GaSr6N5 (P6_3/mcm, No. 193) by r²SCAN => a-axis CTE at room temperature 11.4 10⁻⁶/K, coefficient of linear thermal expansion (CLTE) parallel to b at room temperature 11.4 10⁻⁶/K, lattice thermal expansion coefficient (1/c)(dc/dT) at room temperature 13.6 10⁻⁶/K